formula; system; theory; remark; Al 2p3/2 BE (vs. E_vac of the adsorbate-free surface, one-point calibration to experiment) [eV]
clean a-Al2O3 slab; "surface Al atom (bonded to 4 O, and to Cl of the adsorbate; 1.0 Å below the adsorbate-free surface's top heavy atom) beside reacted HfCl4 (split into Cl3Hf (on Al and O) and Cl (on Al)), adsorbed at a surface density of 0.90 × 10¹⁴ per cm²"; PBEsol ΔSCF on r2SCAN+rVV10 geometries; "its lab check passed, but had no case like this; one small patch, and a learned potential made the glass; its calibration, in a metal, may not carry over; other products may be lower"; 80.10